With r2SCAN+rVV10 on rescaled PBEsol geometries, we obtain for cleavage along a (0001) plane doped with Ir at Co sites in hexagonal cobalt (P6_3/mmc) (1 Ir per 4 primitive in-plane unit cells (planar density 4.78 × 10¹⁴ cm⁻²), electrically neutral cell, fracture plane between layers initially 1.98 Å apart) (remark: not checked against measurements) a change in work of separation per Ir solute atom vs. the undoped crystal, without surface relaxation of -0.18 eV, a maximum traction under rigid separation (estimated at the PBEsol peak-traction opening) of 35.7 GPa and an estimated change in peak cohesive stress (σ_max − σ_max,pure)/σ_max,pure at the PBEsol peak-traction opening of -3.2 %.